r²SCAN run on niobium phosphide (I4₁md), freestanding 0.67 nm thick membrane with (100) surface orientation, made, 4 atomic layers, 300 K, current along [010], by projection on atomic spheres finished: share of the ballistic conductance (layer 1 from the top, Nb/P) = 31.9 %, share of the ballistic conductance (layer 2 from the top, Nb/P) = 18.1 %
DLPNO-CCSD(T)/CBS//B3LYP-D4 plus ωB97M-V/SMD solvation run on Si(NH₂)₂(OH)-NHSiH₃ + H2O reaction in aqueous solution (Si–N cleavage, silicon nitride cluster model), 3 further explicit waters, in pure water, associative path (remark: this method missed its lab check) finished: Gibbs energy of the fourth intermediate relative to the separated reactants (adduct, 25 °C) = 19.9 kJ/mol, Gibbs energy of the fifth transition state relative to the separated reactants (Si-N breaks, 25 °C) = 26.0 kJ/mol, Gibbs energy of the product complex relative to the separated reactants (25 °C) = -34.4 kJ/mol
scalar-relativistic r2SCAN run on an isolated pair of neutral O and Ir atoms, lowest electronic state found, the interaction energy over the bare nuclei's repulsion (remark: not checked against measurements) finished: screening function (0.5 Å apart) = 0.0515, screening function (0.6 Å apart) = 0.0335, screening function (0.7 Å apart) = 0.0214
DD-PBE0 on HSE06 geometries run on diamond cubic Si (Fd-3m), C on Si's site next to interstitial N, charge 0, spin 1/2, about C1 symmetry, nucleus: C with 4 Si at 1.91 to 2.01 Å, part of the defect, 1.91 Å from the atom with the most spin finished: isotropic ¹³C hyperfine coupling a = 29.8 MHz, axial ¹³C hyperfine coupling b (A∥ = a + 2b) = 2.35 MHz, net spin on the atom (in its Voronoi cell) = 0.032 electrons
RPBE//r2SCAN+rVV10 run on reorganized amorphous SiO₂ surface with OH termination after HCl adsorption to a coverage of 4.1 nm⁻², 1.45 nm² cell (remark: a rebuilt layer, which a real surface needn't reach; one patch of a glass that a learned potential made) finished: shift of the vacuum level from the unmodified surface (against the potential deep in the slab) = 0.56 eV
r2SCAN+rVV10 run on calcium-doped Hf₀.₅Zr₀.₅O₂ in the polar Pca2_1 phase, Ca on 3.12% of cation sites with compensating V_O on 1.56% of O sites, (001) film at 0% biaxial strain, one quasi-random Zr16Hf15CaO63 cell finished: effective coordination number of O = 3.4, mean bond length of O = 2.137 Å
HSE06 run on IGZO (P2/m), Zn_In defect, Ga and Zn ordered in rows, charge 0, spin 1/2, on the In site with 6 O at a mean 2.19 Å, about C2h symmetry, nucleus: O with 1 Ga at 1.90 Å and 2 In at 2.16 Å, 2.82 Å from the atom with the most spin, mean of 2 alike finished: net p spin on the atom (in its PAW sphere) = -0.003 electrons
r2SCAN+rVV10//rev-vdW-DF2 run on SiCl₂N(CH₃)₂ adsorbed at the Ru/Si-terminated (110) face of CsCl-type RuSi (remark: the same calculation in rev-vdW-DF2 missed its lab check) finished: formation energy (against CH4(g), NH3(g), SiH4(g), HCl(g) and H2(g)) = -1.91 eV
ωB97M-V/SMD//B3LYP-D4 run on aq. reaction forming Mo(O)₂(OH)₂ plus Mo(O)₂(OH)(OOH) from H₂O₂ plus Mo(O)₂(OH)(OMo(O)₂(OH)), undissociated molecules at 1 mol/L in pure water, no explicit solvent (remark: checked against only a few measurements) finished: Gibbs energy of reaction at 25 °C = 16.4 kJ/mol, electronic energy of reaction = 22.4 kJ/mol
harmonic transition-state theory on rev-vdW-DF2 run on surface reaction between Zn(C₂H₅)* and MoO₂I₂* giving Zn(C₂H₅)I* and MoO₂I* on molybdenum (110) (remark: this method missed its lab check on barriers; close to its periodic image, so may depend on the cell's size; no saddle, and the path may rise further; a reactant or product has no intact minimum) finished: log10 of the forward rate constant in s⁻¹ (200 °C, per site at unit coverages) = 5.2, log10 of the forward rate constant in s⁻¹ (300 °C, per site at unit coverages) = 6.4, log10 of the forward rate constant in s⁻¹ (400 °C, per site at unit coverages) = 7.2
scalar-relativistic MP2 run on an isolated pair of neutral C and Ru atoms, lowest electronic state found, relative to the separate atoms (remark: not checked against measurements) finished: interaction energy (0.45 Å apart) = 735.9 eV, interaction energy (0.5 Å apart) = 544.9 eV, interaction energy (0.6 Å apart) = 309.8 eV, interaction energy (0.7 Å apart) = 175.6 eV, interaction energy (0.8 Å apart) = 95.57 eV, interaction energy (0.9 Å apart) = 49.90 eV
ωB97M-V//ωB97X-D3(BJ) run on gaseous W(NH2)3⁻, anion of: triamidotungsten finished: ground-state spin multiplicity = 3
harmonic transition-state theory on RPBE//rev-vdW-DF2 run on the reaction SiI3N(CH3)2* → SiI2N(CH3)2* + I* on Si-terminated C54-TiSi2(111) (remark: the reactant is unbound in this method, so this means little) finished: log10 of the forward rate constant in s⁻¹ (200 °C) = 7.5, log10 of the forward rate constant in s⁻¹ (300 °C) = 8.3, log10 of the forward rate constant in s⁻¹ (400 °C) = 8.9
DD-r2SCAN run on rutile SnO2 (P42/mnm), W on Sn's site, in its lowest form at each charge (remark: not checked against measurements) finished: lowest principal value of the elastic dipole (positive if it expands the crystal) (charge +2, Fermi level at the valence band top) = -10.9 eV, middle principal value of the elastic dipole (positive if it expands the crystal) (charge +2, Fermi level at the valence band top) = -6.1 eV, highest principal value of the elastic dipole (positive if it expands the crystal) (charge +2, Fermi level at the valence band top) = 0.3 eV
LAK on r2SCAN geometries run on indium gallium oxide (amorphous, 3 In per 1 Ga), O atom (bonded to 3 In; 2.95 Å from the defect) at interstitial H (charge +1; as a hydroxyl; nearest metals Ga at 2.5 Å, In at 2.7 Å, Ga at 2.9 Å, Ga at 3.2 Å and In at 3.2 Å) (remark: such values missed their lab check; a learned potential made the glass) finished: quadrupole coupling C_Q of ¹⁷O = 3.49 MHz
r²SCAN run on S substituting for Ni at the coincidence interface of Pnma NiSi(010) with Ta-terminated WC-type TaN(0001), one solute atom per 1.42 nm², matched at 5:19 surface cells, rotated by 7.4°, TaN strained by 3.5% and -3% (remark: not checked against measurements; an idealized interface, with no sites tried inside the TaN; the host has moments that may be an artifact; the conductor would break within itself first) finished: free-surface segregation energy from a substitutional site in bulk NiSi (negative if bound) (solute on the TaN fracture surface) = -6.51 eV